DFT results

3C-SiC (F-43m), Cu on Si's site, neutral, 3 unpaired electrons
functional: HSE
remark: from a small supercell, whose images affect the defect strongly
d(Cu–C) for the 4 closest C atoms: 2.01 angstrom
Cu–C stretching force constant for the 4 nearest C neighbors: 4.0 eV/Å²

amorphous InGaZnO4 of low density (4.75 g/cm³), Zn atom (bonded to 4 O at 1.91 to 2.23 Å), defect-free, quenched sample 4
functional: r²SCAN
remark: such values missed their lab check; a learned potential made the glass
C_Q(⁶⁷Zn): 38.1 MHz
η_Q: 0.30

clean (-111)-oriented slab of monoclinic HfO2, ligand transfer O* + PCl3 → O-PCl2* + Cl*, which hands Cl to a top Hf atom (originally bonded to 6 O), 1.31 nm² slab cell
functional: transition-state theory on HSE06-D3(BJ)//r2SCAN+rVV10
remark: not checked against measurements; the ligand ends on another atom
common logarithm of the elementary-step rate constant in s⁻¹ at 150 °C, referenced to the adsorbed state: 11.6
common logarithm of the elementary-step rate constant in s⁻¹ at 250 °C, referenced to the adsorbed state: 11.8
common logarithm of the elementary-step rate constant in s⁻¹ at 350 °C, referenced to the adsorbed state: 11.9

the gas-phase reaction SiF3(NSi2H6) → SiF3 + NSi2H6, NSi2H6: disilylamido
functional: a collision-limit estimate on PBE0-D3(BJ)
remark: not checked against measurements
log10 of the upper limit to the high-pressure-limit rate constant (s⁻¹) at 200 °C: -35.0
log10 of the upper limit to the high-pressure-limit rate constant (s⁻¹) at 300 °C: -25.4
log10 of the upper limit to the high-pressure-limit rate constant (s⁻¹) at 400 °C: -18.8